PBEsol predicts that the (111) surface of Sc2Rh6B [Fm-3m] (9.1 Å film) has a surface energy per unit area of 2.39 J/m2.